- gaseous In(NH2)(NHtBu)2⁻, doublet, anion of: amidobis(tert-butylamido)indium: ωB97X-D3(BJ) shortest In-N distance (center to ligand) 2.136 Å, longest In-N distance (center to ligand) 2.152 Å, smallest N-In-N angle 103 degrees, largest N-In-N angle 110 degrees